compound & case & theory & remark & energetically favoured defect charge q throughout the energy gap of 4H-SiC [e] \\
\hline
C dangling bond (backed by three C, a C on a Si site of the top layer) with added CH3 near the interface of SiO2 on the polar faces of 4H-SiC (model 4) & 1.1 Å into the 4H-SiC from interface 1, the Si face, (0001), of 4H-SiC against SiO2 & r²SCAN & one site in one model; shallow levels aren't counted; a lower structure may be missing; its depth differs with its charge & 0.00 \\